| Formula | System | Method | Remark | Surface deformation energy [eV] | E_def(adsorbate) [eV] | Interaction term of the adsorption energy, with adsorbate and surface in their deformed geometries [eV] | Nonlocal vdW term of the adsorption energy [eV] | Change in zero-point energy upon adsorption [eV] | top harmonic vibrational wavenumber of the adsorbate [cm^-1] |
|---|---|---|---|---|---|---|---|---|---|
| WOCl4 adsorbed on bare Si(100), with buckled dimers (p(2×2)) | coverage 0.85 per nm², intact | r²SCAN+rVV10 | the program warned about an electronic state; not fully relaxed; at best metastable, as a reacted form is lower in r2SCAN+rVV10 | 1.19 | 1.58 | -5.40 | -0.50 | 0.00 | 852 |